First-principles data

[RPBE//rev-vdW-DF2] the reaction MoO2(CH3)I* + H* → MoO2I* + CH4* on Mo(110) (remark: the saddle is only one stage's, and another may be higher; DFT didn't follow the whole path): activation barrier with respect to the separately adsorbed reactants = 0.48 eV
[optB88-vdW//rev-vdW-DF2] *CH2CH + *O → *CH2C + *OH on Ru(0001) (remark: the same calculation in rev-vdW-DF2 missed its lab check): activation barrier with respect to the separately adsorbed reactants = 1.34 eV
[r2SCAN+rVV10//rev-vdW-DF2] *CH2CHC + *O → *CHCHC + *OH on Rh(111) (remark: the same calculation in rev-vdW-DF2 missed its lab check; the slab's lower magnetic state isn't used): activation barrier with respect to the separately adsorbed reactants = 1.41 eV